CaB2H8 [#84], magnesium atom occupying a calcium lattice site, 1/4 substitution
functional: LDA
remark: doubtful: it includes the strain energy of another functional's geometry
ΔE_sub: 2.00 eV

TaCoCuAl [#216], manganese atom occupying a cobalt lattice site, 1/8 substitution
functional: r²SCAN
remark: doubtful
ΔE_sub: 0.60 eV

CsRb4Br5 [Immm], Ba substituting for Rb (site 2 of 2), 1 in 12
functional: r²SCAN
ΔE_sub: 0.78 eV

sodalite-type Sr4Al6O12S, germanium atom occupying an aluminum lattice site, 1/12 substitution
functional: MS0
remark: doubtful: it includes the strain energy of another functional's geometry
ΔE_sub: 5.93 eV

V7Ni6 [R-3m], Hf substituting for V (6-fold site), 1 in 28
functional: MACE-MPA-0 (machine-learned potential)
ΔE_sub: 0.13 eV

NbSn3S8, antimony atom occupying a niobium lattice site in a sheet, 1/4 substitution
functional: rev-vdW-DF2
remark: doubtful: it includes the strain energy of another functional's geometry
ΔE_sub: 2.29 eV

Pd8GaTe2 [#2], indium atom occupying a palladium lattice site (next to 8 Pd and 3 Te), 1/24 substitution
functional: PET-OMat-S (machine-learned potential)
ΔE_sub: -0.03 eV

PtPd3Te8 [#12], bromine atom occupying a tellurium lattice site (site 2 of 3), 1/24 substitution
functional: r²SCAN
ΔE_sub: -0.06 eV

Sr2Rh4ZnGa3 [#21], tin atom occupying a gallium lattice site (4-fold site), 1/9 substitution
functional: BEEF-vdW
ΔE_sub: 0.14 eV

Gd3CI3 [#11], zirconium atom occupying a gadolinium lattice site (3-fold site), 1/12 substitution
functional: PET-OMat-S (machine-learned potential)
ΔE_sub: 0.62 eV

Mg2Zn4Se3Te3 [#8], iodine atom occupying a tellurium lattice site (next to 4 Zn), 1/9 substitution
functional: HSE06
remark: doubtful
ΔE_sub: 1.66 eV

Zr6CuGa2 [#157], germanium atom occupying a gallium lattice site, 1/12 substitution
functional: LDA
remark: doubtful: it includes the strain energy of another functional's geometry
ΔE_sub: -0.71 eV